An ordered monolayer of the amine C4H11N (R-NH2 → RNH2*, R = butyl) on pristine (111) facet of Rh (2-molecule cell, 4.6 molecules/nm²) was studied in rev-vdW-DF2 (remark: this kind of calculation missed its lab check), where its molecular layer thickness, taken as the vertical distance from the uncoated surface's top atom to the layer's top atom, H not counted equals 6.9 Å.
Co on Mo's site beside a vacancy of Te in free-standing monolayer 2H-MoTe2 was studied in r²SCAN+rVV10 (remark: such values missed their lab check), where its ε(0/-1) − Ev equals 0.69 eV, its Ec − ε(0/-1) equals 0.48 eV, its absolute (0/-1) transition level (vacuum level = 0) equals -4.39 eV, its ε(-1/-2) − Ev equals 1.33 eV, its Ec − ε(-1/-2) equals -0.16 eV and its absolute (-1/-2) transition level (vacuum level = 0) equals -3.74 eV.
O-site vacancy in amorphous quaternary In–Sn–Zn–O, In:Sn:Zn = 3:1:2 was studied in HSE06 (relaxed in HSE06) (remark: a learned potential made the glass; probably too shallow; leaves out levels buried in the valence band; some of its traps are shallow in r2SCAN, and may ionise in a larger cell), where its inter-site standard deviation of the occupied defect-state Kohn-Sham eigenvalue, charge 0 equals 0.34 eV.
The V_O–Al_Ga pair in monoclinic Ga2O3 (O site: 3-fold Ga coordination, mean distance 1.91 Å, Ga site: 6-fold O coordination, mean distance 2.00 Å, net moment 0 μB (q = +2) and 1 μB (q = +1), metastable geometry for q = +2) was studied in r²SCAN (remark: one charge is never the lowest (negative U); the pair isn't bound at some charges; such energies were too low in their lab check), where its Franck-Condon photoionization energy for electron release from charge +1 equals 2.53 eV.
Within r²SCAN, the Li_i–Ti_Hf pair in m-HfO2 (net magnetization 1 μB (q = 0), 2 μB (q = -1)) (remark: the host also self-traps holes; such values missed their lab check) is found to have a spectral width of the emission at T = 0 K (h⁺ capture, initial q = -1) of 0.50 eV.
an adsorbed rhenium cluster of 2 atoms on clean distorted cubic TaN(100) (no reaction with the surface) was studied in r²SCAN+rVV10 (remark: this method missed its lab check; rests on an intact structure that is metastable against reacting with the surface; the slab's magnetism may be an artefact; a soft, vacancy-free slab, unlike the real crystal), where its E(heaped or upright) − E(flat-lying) equals 3.02 eV.
Within PBEsol, the band of the Mo-O stretch of O bonded to Mo (the higher in wavenumber of 2 such; one mode per cell) at the reacting site after the step O-SiMe3* + MoO2Cl2 → O-MoO2Cl* + SiMe3Cl (earlier: SiMe3(NMe2) binds at O-H and loses NMe2 as HNMe2) on α-cristobalite SiO2(101) with 4.9 single silanols per nm² (1.6 nm² cell) (remark: such values missed their lab check in r2SCAN+rVV10; the product may have lower forms) is found to have a ν̃_harm of 998 cm-1.
The reaction F* + SiMe3* → SiMe3F (ligand's removal by a reducing agent's fragment; following SiMe3F → SiMe3* + F*; the grafted Si is bonded to three Co of the surface) on uncovered Co(0001) surface (slab model with a 0.84 nm² lateral cell) was studied in RPBE//r²SCAN+rVV10 (remark: not checked against measurements; its electronic state is in doubt), where its pre-desorption reaction energy (to adsorbed products) equals -0.92 eV and its product desorption energy equals -0.35 eV.